Computed values

CuCo<sub>2</sub>Pt<sub>6</sub>W<sub>3</sub> [Cmmm]
functional: EAM (force field)
cell volume per atom: 14.7 Å³ per atom

Al<sub>2</sub>Ag<sub>2</sub>S<sub>2</sub>TeSe [P1]
functional: PET-OMAD-S (machine-learned potential)
G<sub>H</sub>: 18.10 GPa
E<sub>Hill</sub>: 49.17 GPa
Poisson's ratio from the Hill-averaged bulk and shear moduli: 0.358
polycrystalline longitudinal elastic wave velocity v<sub>l</sub>: 4.148 km s⁻¹
shear sound speed (polycrystalline): 1.950 km s⁻¹
Debye temperature from elastic constants: 227.9 K